First-principles data

With HSE, we obtain for CuNiP [F-43m] a density of states within about 0.4 eV of the Fermi level of 0.446 states/eV per atom. Calculations on N7Ta3W4 [P-6m2] with HSE yield an energy of formation of -0.5 eV per atom. Calculations on the (100) surface of Pb5SSe2Te2 [Immm] (8.8 Å film) with HSE yield a mean distance to the nearest neighbour of 2.869 Å, a distance between the film's outermost nuclei of 7.053 Å and a shortest distance between two atoms of 2.731 Å. Calculations on Al2As3In4P3 [R3] with HSE yield a calculated band gap of 1.4 eV. Calculations on the (110) surface of H6PtSr2 [Cmce] (7.7 Å film) with r²SCAN yield a surface energy of 0.7 J/m². Calculations on a substitutional carbon impurity at the phosphorus site (site 1 of 3) in AsIn7N3P3 [Cm] (1 in 6) with r²SCAN yield a density of states within about 0.4 eV of the Fermi level of 0.139 states/eV per atom. With HSE, we obtain for the (010) surface of MoNbP3Ta [Amm2] (8.1 Å film) (remark: doubtful: the cells may differ in a second way, such as a distortion that only some of them made, so their differences needn't come from the stated change) a work function of 4.3 eV. Calculations on the (11-20) surface of KPPb [P6_3mc] (4.1 Å film) with HSE yield an electron affinity of 1.9 eV. Calculations on the (110) surface of Co4Hf5Zr [P4/mmm] (6.7 Å film) with GGA-PBEsol yield a density of states within about 0.2 eV of the Fermi level of 0.757 states/eV per atom and a largest spin moment on one atom of 0.324 μB. Calculations on Cu3Au-type Ni3Sn with OFR2 yield a density of states within about 0.4 eV of the Fermi level of 0.828 states/eV per atom. With MGGAC, we obtain for a substitutional phosphorus impurity at the oxygen site (site 2 of 2) in orthorhombic perovskite strontium zirconate [Pnma] (1 in 24) a net spin moment of the cell of 1.003 μB and a largest spin moment on one atom of 0.344 μB. Calculations on a substitutional arsenic impurity at the germanium site in Al3Ge2Mg3Pd [P-62m] (25% As) with HISS yield a density of states within about 0.4 eV of the Fermi level of 0.121 states/eV per atom. With r2SCAN+SOC, we obtain for the (11-20) surface of AsCaPt [P-6m2] (8.4 Å film) (remark: doubtful: it includes the strain energy of another functional's geometry) a surface energy of 1.0 J/m². With SOGGA, we obtain for a substitutional hafnium impurity at the barium site in Au3BaSi [C2/m] (1 in 6) a density of states within about 0.4 eV of the Fermi level of 0.386 states/eV per atom. Calculations on a neutral missing antimony atom in SSb2Sc3 [P-3m1] (24-atom cell) with r²SCAN yield a mean outward shift of the defect site's first shell of neighbours of 0.025 Å and a largest shift of a host atom of 0.044 Å. With r²SCAN, we obtain for the (100) surface of Al3Ir [P4_2/mnm] (9.8 Å film) a density of states within about 0.2 eV of the Fermi level of 0.390 states/eV per atom. Calculations on a neutral Ba vacancy (site 3 of 3) in Ba5LaO6 [C2/m] (36-atom cell) with HSE yield a density of states within about 0.4 eV of the Fermi level of 0.107 states/eV per atom. With r²SCAN, we obtain for a substitutional rhenium impurity at the gallium site in wurtzite gallium nitride [P6_3mc] (2.78% Re) a lattice constant a of 3.192 Å, a lattice constant c of 5.187 Å, a mean distance from the doped site to its 4 nearest neighbours of 2.024 Å and a change in volume per atom of 0.647 %. With rev-vdW-DF2, we obtain for a two-dimensional crystal of Bi2O4Sr [R-3m] (2 layers) a calculated smallest direct gap of 2.812 eV. With HSE, we obtain for P3Y2Zr [I4/mmm] (remark: doubtful: the average over energy may be far from the value at the Fermi level itself, and can even change the other way) a density of states within about 0.4 eV of the Fermi level of 0.242 states/eV per atom. With vdW-DF, we obtain for Zr substituting for Sc (next to 3 C) in Sc8C3O [R-3m] (1 in 16) a density of states within about 0.4 eV of the Fermi level of 0.697 states/eV per atom. With r²SCAN, we obtain for Co2Hf2Zn [Immm] a lattice constant a of 4.008 Å, a lattice constant b of 5.168 Å, a density of 11.84 g/cm³, a mean distance to the nearest neighbour of 2.443 Å and a mean distance from Hf to its 15 nearest neighbours of 2.961 Å. Calculations on AlMg2Pd [P6_3/mmc] with GGA-PBEsol yield a volume of 18 Å³ per atom. With GGA-PBEsol, we obtain for the (100) surface of AsLi2S4Tl [I-42m] (16.5 Å film) a surface energy of 0.3 J/m². With GGA-PBEsol, we obtain for GaPd2Sr2 [Fdd2] an elastic Debye temperature of 228.1 K. With r²SCAN, we obtain for AlCr2Mn3 [P4/mmm] a lattice constant a of 2.808 Å and a lattice constant c of 8.533 Å. With MACE-MPA-0 (machine-learned potential), we obtain for Ca4Cu3AgCo2O4S4 [C222] (remark: doubtful: it relaxed to a cell whose proportions differ from the given one's by over 8%) a bulk modulus of 81 GPa. With r2SCAN+SOC, we obtain for Al8Au4CaSi [P4mm] a density of states within about 0.4 eV of the Fermi level of 0.250 states/eV per atom. Calculations on CGe7 [Pmm2] with GFN1-xTB (tight binding) yield a density of states within about 0.4 eV of the Fermi level of 0.081 states/eV per atom. Calculations on Pt4Si3Sr2 [I-4m2] with r²SCAN yield an energy of formation of -0.9 eV per atom. With HSE03, we obtain for Sn substituting for Ta (14-fold site) in Ta5Al3 [Fmmm] (1 in 20) a density of states within about 0.4 eV of the Fermi level of 0.375 states/eV per atom. With HLE17, we obtain for a substitutional oxygen impurity at the nitrogen site in CeLi2N2 [P-3m1] (1 in 12) a net spin moment of the cell of 1 μB and a largest spin moment on one atom of 0.505 μB.